Calculated properties

formula; space group; case; functional; remark; result
IGZO; P2/m, no. 10; complex formed by an Al-for-Zn substitution and a Li-for-Zn substitution (AlZn–LiZn), cation-ordered structure, total magnetic moment 1 μB for q = +1 and 0 μB for q = 0; DD-r²SCAN; -; "(0/1+) defect level above the top of the valence band 0.91 eV; (0/1+) defect level below the bottom of the conduction band 3.17 eV"
MgZnO2; Pmc21, no. 26; Mo at an interstitial site (Mo_i), ordered alloy; r²SCAN with HSE06 band edges; "a lower state may be missing; less sure for a partly filled d or f shell; an unsure finite-size correction; a charge may not be stable; the host's gap may be too narrow"; "(2+/3+) defect level above the top of the valence band 1.91 eV; (2+/3+) defect level below the bottom of the conduction band 1.96 eV"
MgZnSe2; P-4m2, no. 115; Sb-for-Se substitution (SbSe), ordered alloy; G0W0@r²SCAN + r²SCAN+rVV10 relaxation energies; "a charge may not be stable; the host's gap may be too narrow; not converged with the cell's size; not checked against measurements"; (1+/2+) defect level above the top of the valence band 0.44 eV
α-quartz SiO2; P3221; vacancy of O next to interstitial H, net spin 0 μB at charge +1 and 1 μB at charge 0; r2SCAN; "one charge is never the lowest (negative U); this method missed its lab check"; "(0/1+) defect level above the top of the valence band 4.28 eV; (0/1+) defect level below the bottom of the conduction band 2.32 eV"
β-gallium oxide; C2/m, no. 12; complex formed by a Ca-for-Ga substitution and a Ga monovacancy (CaGa–VGa), 4-fold O-coordinated Ga site (mean distance 1.84 Å) and 4-fold O-coordinated Ga site (mean distance 1.84 Å), total magnetic moment 4 μB for q = +2 and 3 μB for q = +1, metastable configuration for q = +1; HISS; "it has rearranged away from the named sites; one charge is never the lowest (negative U); the same atoms are lower as another defect; the spin is unsure; this method missed its lab check"; "(1+/2+) defect level above the top of the valence band 1.42 eV; (1+/2+) defect level below the bottom of the conduction band 3.97 eV"
Al7BN8; Cm, no. 8; Pt-for-Al substitution (PtAl), ordered-alloy cell, site 4b, N coordination number 4, mean interatomic distance to these N atoms 1.90 Å; G0W0@r²SCAN + r²SCAN relaxation energies; "spin-orbit coupling matters here, and is left out; less sure for a partly filled d or f shell; the host's gap may be too narrow; not converged with the cell's size; not checked against measurements"; "(1+/2+) defect level above the top of the valence band 0.77 eV; (0/1+) defect level above the top of the valence band 2.32 eV; (1−/0) defect level above the top of the valence band 2.91 eV; (2−/1−) defect level above the top of the valence band 3.71 eV"
interstitially incorporated Mo in amorphous TiSi2O6; -; lowest-energy site per supercell, averaged over supercells; r2SCAN; "not checked against measurements; a learned potential made the glass; charge or spin leaves the guest in some cells; an electronic state is unsure"; (0/1+) defect level above the top of the valence band 3.13 eV
intralayer interstitial Re in free-standing monolayer WSe2 (2H phase); -; -; r²SCAN+rVV10; "the same atoms are lower as another defect; its charges may be different centres; such values missed their lab check"; "(1−/0) defect level above the top of the valence band 1.18 eV; (1−/0) defect level below the bottom of the conduction band 0.52 eV; (0/-1) charge transition level relative to the vacuum level -4.17 eV"